Q: What does r2SCAN give for Ti replacing Hf next to the N interstitial (Ti$_{Hf}$–N$_{i}$) in monoclinic HfO$_{2}$ (remark: Ti_Hf–N_i(+5) may not be converged; Ti_Hf–N_i can rearrange into a lower defect)?
A: The metastable transition level (5+/4+) above E$_{v}$ is -0.34 eV.

Task: estimate the r2SCAN result for Cl replacing O next to Ga replacing Zr (Cl$_{O}$–Ga$_{Zr}$) in monoclinic ZrO$_{2}$ (space group #14).
Answer: metastable double donor level (2+/+) above E$_{v}$ -0.03 eV, metastable donor level (+/0) above E$_{v}$ 0.00 eV, metastable acceptor level (0/-) above E$_{v}$ 4.23 eV and metastable double acceptor level (-/2-) above E$_{v}$ 4.18 eV